Computed values

optB88-vdW run on ordered Ge₀.₇₅Si₀.₂₅C [P6̄m2], neutral point defect V(Ge) (site 1 of 2), 32-atom cell, from the pure elements (remark: doubtful: it includes the strain energy of another functional's geometry) finished: ΔEf = 6.40 eV
SevenNet-0 (machine-learned potential) run on Cd₄Pt₂Sr [P4₂/mnm], neutral point defect Sr(Pt), 28-atom cell, from the pure elements finished: ΔEf = 1.49 eV
r2SCAN+D3(BJ)-ATM run on SnNbY [P4/nmm], neutral point defect V(Sn), 24-atom cell, from the pure elements finished: ΔEf = 3.99 eV
HSE06 run on Zn₄Mg₈Sr [C2/m], neutral point defect Zn(Mg) (12-fold site), 26-atom cell, from the pure elements (remark: doubtful: it includes the strain energy of another functional's geometry) finished: ΔEf = -0.16 eV
PET-OMat-S (machine-learned potential) run on La4SbAs2Te [P2/m], neutral La vacancy (next to 3 As, 1 Sb and 2 Te), 32-atom cell, from the pure elements finished: ΔEf = 3.71 eV
HSE06 run on Ga₃RhLa₄ [Pmm2], neutral point defect V(La) (next to 5 Ga and 2 Rh), 32-atom cell, from the pure elements (remark: doubtful: it includes the strain energy of another functional's geometry) finished: ΔEf = 2.72 eV
BEEF-vdW run on Y4S3O4 [Amm2], neutral Y vacancy (site 1 of 3), 33-atom cell, from the pure elements (remark: doubtful: it includes the strain energy of another functional's geometry) finished: ΔEf = 11.53 eV
PBEsol run on CaScCu2Ga2 [P-3m1], neutral Ca vacancy, 36-atom cell, from the pure elements (remark: doubtful) finished: ΔEf = 3.49 eV
MS1 run on Nb13Au3 [Amm2], neutral Au vacancy (next to 3 Au and 11 Nb), 32-atom cell, Nb-rich (remark: doubtful: it includes the strain energy of another functional's geometry) finished: ΔEf = 2.34 eV
PBEsol run on VNb₂TaN₄ [P6̄m2], neutral point defect Nb(V), 32-atom cell, from the pure elements finished: ΔEf = -0.19 eV
HSE06 run on La2AuGe [P21/m], neutral Au-on-Ge antisite, 32-atom cell, from the pure elements (remark: doubtful: it includes the strain energy of another functional's geometry) finished: ΔEf = 0.27 eV
SCAN+rVV10 run on TlSbSe₂ [P1], neutral point defect V(Se) (site 3 of 4), 32-atom cell, from the pure elements (remark: doubtful: it includes the strain energy of another functional's geometry) finished: ΔEf = 1.47 eV
MACE-MPA-0 (machine-learned potential) run on ScAuIn5 [P4/mmm], neutral In-on-Au antisite, 28-atom cell, from the pure elements (remark: doubtful: it relaxed to a cell whose proportions differ from the given one's by over 8%) finished: ΔEf = 1.29 eV
PBEsol run on SrGe₂ [R3̄m], neutral point defect V(Ge) (site 2 of 2), 24-atom cell, Ge-rich (remark: doubtful) finished: ΔEf = 1.03 eV
r2SCAN run on Ac₂SrS₂H₄ [I4/mmm], neutral point defect Sᵢ, 45-atom cell, from the pure elements finished: ΔEf = -1.46 eV
r2SCAN+rVV10 run on MnGeCl₄ [C2/m], neutral point defect Hᵢ, 36-atom cell, from the pure elements finished: ΔEf = 1.66 eV
PBEsol run on AgPd₂Zr [P4/mmm], neutral point defect Zr(Pd), 32-atom cell, from the pure elements finished: ΔEf = 2.03 eV
r2SCAN+SOC run on ScTi2InC [P4/mmm], neutral C interstitial, 30-atom cell, from the pure elements (remark: doubtful: it includes the strain energy of another functional's geometry) finished: ΔEf = -0.61 eV
MACE-MPA-0 (machine-learned potential) run on SnHgSe [Cmme], neutral point defect Se(Sn), 24-atom cell, from the pure elements (remark: doubtful: it includes the strain energy of another functional's geometry) finished: ΔEf = 1.59 eV
PET-OMat-S (machine-learned potential) run on Zn₄Sc₃La [P4/mmm], neutral point defect Laᵢ, 32-atom cell, from the pure elements finished: ΔEf = 3.23 eV
HSE06 run on AlScY₆N₈ [R3̄m], neutral point defect Nᵢ, 48-atom cell, from the pure elements (remark: doubtful: it includes the strain energy of another functional's geometry) finished: ΔEf = 1.48 eV
SevenNet-0 (machine-learned potential) run on InPd₂Hf [P4/mmm], neutral point defect Hf(Pd), 32-atom cell, from the pure elements finished: ΔEf = 1.18 eV
HSE06 run on Ir₂MnHf₃ [P4/mmm], neutral point defect Bᵢ, 24-atom cell, from the pure elements (remark: doubtful: it includes the strain energy of another functional's geometry) finished: ΔEf = 1.31 eV
PBEsol run on La2Zn4GaAl3 [P-4m2], neutral Al vacancy (5-fold site), 30-atom cell, from the pure elements finished: ΔEf = 1.63 eV